First-principles data

## W (tungsten) (Im3̄m), atomic C_ads on the (110) face, stepped (5 4 1̄) surface without reconstruction, 11.6 Å terraces, step edges parallel to [11̄1], one C for every 8.2 Å of step, at the terrace center and 2-fold coordinated by terrace W
DFT (PBEsol) results
remark: not checked against measurements; on a coarse k-mesh; may be a saddle
energy above its best site in the terrace's middle: 1 eV